DFT results

Compound	System	Method	Remark	Result
B + Cl system (two neutral atoms in free space)	lowest electronic state found, classical scattering, repulsive part of the potential, vs. center-of-mass energy	scalar-relativistic CCSD(T)	not checked against measurements	σMT(E = 100 eV) 1.97 Å²; σMT(E = 300 eV) 0.962 Å²; σMT(E = 1000 eV) 0.379 Å²; σMT(E = 3000 eV) 0.137 Å²
an isolated pair of neutral S and K atoms	lowest electronic state found, classical scattering by the repulsive part of the potential, by centre-of-mass energy	scalar-relativistic MP2	not checked against measurements	σMT(E = 100 eV) 3.41 Å²; σMT(E = 300 eV) 1.97 Å²; σMT(E = 1000 eV) 0.850 Å²; σMT(E = 3000 eV) 0.367 Å²
neutral Br atom interacting with a second neutral Br atom in vacuum	lowest electronic state found, classical scattering, repulsive part of the potential, vs. center-of-mass energy	scalar-relativistic r²SCAN	not checked against measurements	σMT(E = 100 eV) 4.48 Å²; σMT(E = 300 eV) 2.73 Å²; σMT(E = 1000 eV) 1.45 Å²; σMT(E = 3000 eV) 0.763 Å²
P + Cs system (two neutral atoms in free space)	lowest electronic state found, classical scattering, repulsive part of the potential, vs. center-of-mass energy	scalar-relativistic ωB97M-V	not checked against measurements	σMT(E = 100 eV) 4.73 Å²; σMT(E = 300 eV) 2.75 Å²; σMT(E = 1000 eV) 1.34 Å²; σMT(E = 3000 eV) 0.634 Å²
Pd + Sn system (two neutral atoms in free space)	lowest electronic state found, classical scattering, repulsive part of the potential, vs. center-of-mass energy	scalar-relativistic MP2	not checked against measurements	σMT(E = 100 eV) 5.31 Å²; σMT(E = 300 eV) 3.47 Å²; σMT(E = 1000 eV) 1.94 Å²
Br + Nb system (two neutral atoms in free space)	lowest electronic state found, classical scattering, repulsive part of the potential, vs. center-of-mass energy	scalar-relativistic LDA	not checked against measurements	σMT(E = 100 eV) 4.70 Å²; σMT(E = 300 eV) 2.93 Å²; σMT(E = 1000 eV) 1.54 Å²; σMT(E = 3000 eV) 0.819 Å²
Pd + Re system (two neutral atoms in free space)	lowest electronic state found, classical scattering, repulsive part of the potential, vs. center-of-mass energy	scalar-relativistic MP2	not checked against measurements; less sure, as one determinant describes the pair poorly	σMT(E = 100 eV) 4.95 Å²
P + Cd system (two neutral atoms in free space)	lowest electronic state found, classical scattering, repulsive part of the potential, vs. center-of-mass energy	scalar-relativistic CCSD(T)	not checked against measurements; a point of its curve is missing	σMT(E = 100 eV) 3.82 Å²; σMT(E = 300 eV) 2.35 Å²